Calculated properties

Formula	Space group	Method	Result
GaBiSbO6	P-31c	r²SCAN	Ga quadrupolar coupling magnitude 9.56 MHz; Ga NQR frequency ν_NQR (highest line) 4.78 MHz; electric field gradient Vzz at Sb 5.43 ×10²¹ V/m²; EFG asymmetry parameter η at the Sb site 0.00; Sb quadrupolar coupling magnitude 71.3 MHz; Sb NQR frequency ν_NQR (highest line) 21.4 MHz
Rh4Ni2Sc2P	I4/mmm	r²SCAN	Ni quadrupolar coupling magnitude 9.50 MHz; Ni NQR frequency ν_NQR (highest line) 4.75 MHz; electric field gradient Vzz at Rh -2.69 ×10²¹ V/m²; EFG asymmetry parameter η at the Rh site 0.23; electric field gradient Vzz at P 0.51 ×10²¹ V/m²; EFG asymmetry parameter η at the P site 0.00
Pd3MgCa2Sb4	P-4m2	r²SCAN	Mg quadrupolar coupling magnitude 1.64 MHz; Mg NQR frequency ν_NQR (highest line) 0.493 MHz
ReH2Cl6	C2/c	r²SCAN+rVV10	H quadrupolar coupling magnitude 0.152 MHz; H NQR frequency ν_NQR (highest line) 0.114 MHz
GaLiCs2P2	Ibam	r²SCAN+rVV10	Li quadrupolar coupling magnitude 0.143 MHz; Li NQR frequency ν_NQR (highest line) 0.072 MHz; electric field gradient Vzz at Ga -0.64 ×10²¹ V/m²; EFG asymmetry parameter η at the Ga site 0.33; Ga quadrupolar coupling magnitude 2.65 MHz; Ga NQR frequency ν_NQR (highest line) 1.35 MHz
Pt2NbTi	Cmmm	r²SCAN	Nb quadrupolar coupling magnitude 16.5 MHz; Nb NQR frequency ν_NQR (highest line) 2.63 MHz
RuCrY2O7	Imma	r²SCAN+U	Ru quadrupolar coupling magnitude 89.4 MHz; Ru NQR frequency ν_NQR (highest line) 26.5 MHz
RhRuVGe	I-4m2	r²SCAN	Ge quadrupolar coupling magnitude 5.52 MHz; Ge NQR frequency ν_NQR (highest line) 0.920 MHz
InSr2SbP	P21/m	r²SCAN+rVV10	Sb quadrupolar coupling magnitude 230 MHz; Sb NQR frequency ν_NQR (highest line) 69.1 MHz; electric field gradient Vzz at P 6.34 ×10²¹ V/m²; EFG asymmetry parameter η at the P site 0.36
Co(VO)2(PO4)2·4H2O	P-1	r²SCAN+U	V quadrupolar coupling magnitude 13.4 MHz; V NQR frequency ν_NQR (highest line) 2.88 MHz; electric field gradient Vzz at P 0.81 ×10²¹ V/m²; EFG asymmetry parameter η at the P site 0.00
KTa(PO4)2	P-3	r²SCAN	Ta quadrupolar coupling magnitude 131 MHz; Ta NQR frequency ν_NQR (highest line) 28.0 MHz; electric field gradient Vzz at P -5.80 ×10²¹ V/m²; EFG asymmetry parameter η at the P site 0.00
Na2AlSi3O8(OH)	P-1	r²SCAN	H quadrupolar coupling magnitude 0.115 MHz; H NQR frequency ν_NQR (highest line) 0.089 MHz
MoTa2Si2	P4/mbm	r²SCAN	Mo quadrupolar coupling magnitude 2.11 MHz; Mo NQR frequency ν_NQR (highest line) 0.633 MHz; electric field gradient Vzz at Si 1.86 ×10²¹ V/m²; EFG asymmetry parameter η at the Si site 0.32
PuNiKBr6	P-31c	r²SCAN+U	Ni quadrupolar coupling magnitude 0.371 MHz; Ni NQR frequency ν_NQR (highest line) 0.204 MHz; electric field gradient Vzz at Br -14.7 ×10²¹ V/m²; EFG asymmetry parameter η at the Br site 0.84; Br quadrupolar coupling magnitude 110 MHz; Br NQR frequency ν_NQR (highest line) 61.1 MHz
AgPdTiHf	P4mm	r²SCAN	Ti quadrupolar coupling magnitude 10.9 MHz; Ti NQR frequency ν_NQR (highest line) 2.34 MHz; electric field gradient Vzz at Pd -8.66 ×10²¹ V/m²; EFG asymmetry parameter η at the Pd site 0.00; Pd quadrupolar coupling magnitude 138 MHz; Pd NQR frequency ν_NQR (highest line) 41.5 MHz
Al2Cu2Ni	C2/c	r²SCAN	Cu quadrupolar coupling magnitude 11.8 MHz; Cu NQR frequency ν_NQR (highest line) 6.29 MHz; electric field gradient Vzz at Al 0.92 ×10²¹ V/m²; EFG asymmetry parameter η at the Al site 0.69; Al quadrupolar coupling magnitude 3.25 MHz; Al NQR frequency ν_NQR (highest line) 0.905 MHz